- LaMgCdGe₂ (I4̄m2): DFT-r2SCAN permittivity at 633 nm (ε1) 4.1, permittivity at 633 nm (ε2) 22